| Crystal | Space group | Case | Method | Remark | Result |
|---|---|---|---|---|---|
| a CuInP2S6-type monolayer of CuGaP2S6 in its polar form | - | the polar form is taken with its dipole pointing up, in an applied vertical field D/ε0, positive upward, atoms held fixed, steps are vacuum above minus below, without the applied field's own drop | PBEsol | not checked against measurements | electrostatic potential step at D/ε_0 = 2 V/nm 1461.6 mV |
| amorphous In-Ga-Zn oxide (In:Ga:Zn = 3:2:1) | - | O atom (bonded to 2 In and 1 Ga at 1.89 to 2.16 Å), defect-free, quenched sample 8 | r2SCAN with semicore states | such values missed their lab check; a learned potential made the glass | C_Q(¹⁷O) 3.82 MHz |
| zinc-blende AlP | F-43m, #216 | K_i | DD-RSH-CAM + a hydrogenic model with r2SCAN's band mass | a lower state may be missing; this method missed its lab check | transition level ε(0/+1) measured from the VBM 2.44 eV; transition level ε(0/+1) measured down from the CBM 0.05 eV |
| amorphous Ga-Zn oxide (Ga:Zn = 1:5) | - | O atom (bonded to 3 Ga; 2.86 Å from the defect) at an O vacancy (charge 0; the missing O was bonded to 1 Ga and 3 Zn; nearest metals Ga at 1.6 Å, Zn at 1.7 Å, Zn at 2.6 Å, Zn at 2.8 Å and Ga at 3.2 Å) | LAK on r2SCAN geometries | such values missed their lab check; a learned potential made the glass | C_Q(¹⁷O) 5.24 MHz |
| diffusion of the pair of substitutional W and a vacancy on Si sites along the Σ5 (310)[001] symmetric tilt grain boundary in fluorite NiSi2 | - | - | RPBE | not checked against measurements; the defect's lowest form includes an antisite, and might come apart | E_seg relative to the same defect in bulk NiSi2 (negative = bound) -0.48 eV |
| gaseous SbH(NEtMe)2 | - | name: bis(ethylmethylamido)hydridoantimony | G0W0@ωB97X-D3(BJ)//ωB97X-D3(BJ) | not checked against measurements | binding energy of occupied level 8, counted from the highest, with levels of like energy grouped 13.7 eV; binding energy of occupied level 9, counted from the highest, with levels of like energy grouped 14.1 eV; binding energy of occupied level 10, counted from the highest, with levels of like energy grouped 14.7 eV; binding energy of occupied level 11, counted from the highest, with levels of like energy grouped 15.1 eV; binding energy of occupied level 12, counted from the highest, with levels of like energy grouped 15.6 eV; binding energy of occupied level 13, counted from the highest, with levels of like energy grouped 16.1 eV |
| isolated Sb adatom on single-layer MoTe2 | - | unreacted with the surface | r2SCAN+rVV10 | this method missed its lab check | single-atom adsorption strength relative to the gas-phase atom (higher = more strongly bound) 0.40 eV |
| ordered Hf0.5Zr0.5O2 | Pc, #7 | F_O-Sc_Hf complex, polar orthorhombic phase, Hf and Zr in alternate (001) planes, charge -1, spin 1/2, on the O site with 2 Hf and 1 Zr at a mean 2.11 Å, about C1 symmetry, nucleus: Hf with 7 O at 2.06 to 2.32 Å, 3.26 Å from the atom with the most spin | r2SCAN on HSE06 geometries | hardly checked against measurements for such a metal; the isotropic part lacks core polarization | A_iso(¹⁷⁷Hf) -15.8 MHz; ¹⁷⁷Hf anisotropic hyperfine parameter b (A∥ = a + 2b) 1.89 MHz |